We ran PBEsol on wurtzite GaN alloyed with Zn and Ti at 4.17% and 4.17% of the cation sites, respectively (zero stress, single Ga44Zn2Ti2N48 SQS, homogeneous polarization switching via the nonpolar h-BN-like phase) (remark: not checked against measurements) and found that its activation barrier for ferroelectric switching is 414.3 meV per formula unit, its energy difference between the reversed and initial states at fixed dopant positions is 0.7 meV per formula unit and its Ps = ΔP/2 along the c axis is 133.0 μC cm⁻².